According to optB88-vdW on rev-vdW-DF2 geometries, an ordered monolayer of the thiol C11H25NS (R-SH → RS* + ½ H2, R = 11-aminoundecyl) on bare Cu(111) surface (surface density 4.55 molecules per nm², 1 in each cell) (remark: this kind of calculation missed its lab check; without the metal adatoms that real thiolates bind; such changes were mostly too negative; noisy by about 0.05 eV) has a change in work function after coating (Δφ) of -1.40 eV.